Computed values

Q: What does HSEsol+SOC give for Y2CaSe4 (1 1 0) [Imma, #74] (11.6 Å slab) (remark: doubtful: it includes the strain energy of another functional's geometry)?
A: The surface energy is 0.45 J/m2.

Task: estimate the DFT (PBEsol) result for a neutral O monovacancy (next to 1 Ca and 1 Sn) in Sn3CaBa4O12 [Im-3m, #229] (40-atom supercell, referenced to the pure elements).
Answer: formation energy -0.08 eV

Task: estimate the SevenNet-l3i5 (machine-learned potential) result for a neutral Br-on-Pb antisite (site 2 of 2) in ordered K0.5Na0.5PbBr3 [R3, #146] (30-atom supercell, referenced to the pure elements).
Answer: formation energy 2.76 eV

Task: estimate the rVV10 result for a neutral Br monovacancy in SbTeBr [C2/m, #12] (36-atom supercell, referenced to the pure elements).
Answer: formation energy 2.27 eV

Q: What does r²SCAN+D3(BJ) give for V2CS2 [P-3m1, #164]?
A: The density of states within about 0.2 eV of the Fermi level is 0.313 states/eV per atom.

Task: estimate the DFT (r2SCAN) result for ZnLaCa (1 0 0) [I4mm, #107] (5.4 Å slab).
Answer: density of states within about 0.2 eV of the Fermi level 0.776 states/eV per atom

Q: What does PBEsol+D3(BJ) give for the (010) surface of SrSnS2 [P21/m] (4.1 Å film) (remark: doubtful: it includes the strain energy of another functional's geometry)?
A: The surface energy is 0.77 J/m2.

Q: What does HISS give for Ti substituting for Al in YAlO3 [Pnma] (1 in 8) (remark: doubtful)?
A: The computed widest gap near the Fermi level is 4.169 eV.

Q: What does SG4 give for Zn5Cu4Ag [P4/mmm, #123] (remark: doubtful: it includes the strain energy of another functional's geometry)?
A: The formation energy is -0.10 eV/atom.

Q: What does hybrid DFT (HSE06) give for NbTi2CN2 (0 0 1) [I4/mmm, #139] (12.8 Å slab) (remark: doubtful: it includes the strain energy of another functional's geometry)?
A: The surface energy is 1.38 J/m2.

Q: What does MS-B86bl give for a Pt dopant on a Pd site in Pd12V [Im-3, #204] (8.33% Pt-doped)?
A: The density of states within about 0.4 eV of the Fermi level is 1.192 states/eV per atom.

Task: estimate the DFT (r2SCAN) result for In3AuBa (1 0 0) [I4mm, #107] (4.7 Å slab).
Answer: density of states within about 0.2 eV of the Fermi level 0.776 states/eV per atom

Task: estimate the HSE06+D3(BJ) result for a P dopant on a Se site (site 1 of 7) in ReW3Se7Te [Pm, #6] (14.3% P-doped) (remark: doubtful: the average over energy may be far from the value at the Fermi level itself, and can even change the other way).
Answer: density of states within about 0.4 eV of the Fermi level 0.031 states/eV per atom

Q: What does DFT (r2SCAN) give for a Ga dopant on a Si site in Ag2SrSiTe4 [I222, #23] (on 1 of 4 sublattice sites)?
A: The lattice constant a is 7.541 Å, the lattice constant b is 7.691 Å, the lattice constant c is 8.495 Å, the mean distance from the doped site to its 4 nearest neighbours is 2.604 Å and the change in volume per atom is -0.715 %.

Q: What does PBEsol+DMFT give for a Ge dopant on a Sb site in Cu2TiSb [P4/mmm, #123] (on 1 of 8 sublattice sites)?
A: The largest lasting moment of a d shell in the paramagnet is 0.198 μB and the largest instantaneous moment of a d shell is 1.703 μB.

Task: estimate the hybrid DFT (HSE06) result for Pt4ZnIn2Ga [Fmm2].
Answer: density of states within about 0.4 eV of the Fermi level 0.292 states/eV per atom

Task: estimate the hybrid DFT (HSE06) result for a neutral Sn-on-Ge antisite (site 1 of 2) in ordered Y4Ge2.5Sn0.5 [I-4, #82] (periodic cell with 28 atoms).
Answer: density of states within about 0.4 eV of the Fermi level 0.334 states/eV per atom

Q: What does r²SCAN+SOC give for a Pb dopant on a Bi site in BiInAu4Sb2 [I4/mmm, #139] (on 1 of 4 sublattice sites)?
A: The density of states within about 0.4 eV of the Fermi level is 0.450 states/eV per atom.

Task: estimate the r²SCAN+D3(BJ) result for a Cl dopant on a Te site (site 2 of 2) in ordered PtSSe0.5Te0.5 [P3m1, #156] (on 1 of 6 sublattice sites).
Answer: substitution energy 0.00 eV

Q: What does HISS give for the (001) surface of Sc3Hf2N4 [C2/m] (6.7 Å film)?
A: The computed band gap is 0.00 eV.

Q: What does r²SCAN+D3(BJ)+SOC give for W3TaN4 [Pmm2, #25]?
A: The density of states within about 0.4 eV of the Fermi level is 0.442 states/eV per atom.

Q: What does DFT (r2SCAN) give for D024 Pd3Ti [P63/mmc, #194]?
A: The density of states within about 0.4 eV of the Fermi level is 0.440 states/eV per atom.

Q: What does TASK give for Cs2TeCl4Br2 (1 0 1) [I4/mmm, #139] (12.2 Å slab)?
A: The ionization potential is 6.13 eV.

Task: estimate the DFT (r2SCAN) result for ordered Mg0.625Zn0.375O [P3m1, #156].
Answer: lattice constant a 3.471 Å and lattice constant c 17.02 Å

Q: What does DFT (PBEsol) give for Ti2IrAl8 [P4/mmm]?
A: The volume is 15.9 Å³/atom.

Q: What does optB86b-vdW give for a Zr dopant on an Y site (9-fold site) in Y2I3 [C2/m, #12] (on 1 of 12 sublattice sites) (remark: doubtful: it includes the strain energy of another functional's geometry)?
A: The substitution energy is 1.28 eV.

Q: What does EAM (force field) give for NiCu2Pt6WMo2 [Amm2, #38]?
A: The bulk modulus is 193 GPa.

Q: What does hybrid DFT (HSE06) give for Cd substituting for Al (site 2 of 2) in NbNiAl2 [I-4m2] (25% Cd)?
A: The density of states within about 0.4 eV of the Fermi level is 0.520 states/eV per atom.

Q: What does DFT (r2SCAN) give for a Zn dopant on a Si site in PdRuGeSi [Pmn21, #31] (on 1 of 8 sublattice sites)?
A: The lattice constant a is 3.161 Å, the lattice constant b is 5.718 Å, the lattice constant c is 6.501 Å, the mean distance from the doped site to its 8 nearest neighbours is 2.614 Å and the change in volume per atom is 0.470 %.

Task: estimate the r²SCAN+D4 result for a Cu dopant on a Cd site in Zn4Cd3Se7 [R3, #146] (on 1 of 6 sublattice sites) (remark: doubtful: the moment doesn't fit the electron count, so bands are partly filled on this k-mesh).
Answer: net spin moment of the cell 0.798 μB and largest spin moment on one atom 0.281 μB

Q: What does r²SCAN+SOC give for Pb substituting for Al in MoSi2-type Au2Al [I4/mmm] (1 in 9)?
A: The density of states within about 0.4 eV of the Fermi level is 0.271 states/eV per atom.

Task: estimate the DFT (PBEsol) result for Y4SnC2Bi [P-6m2, #187].
Answer: volume 21.9 Å³/atom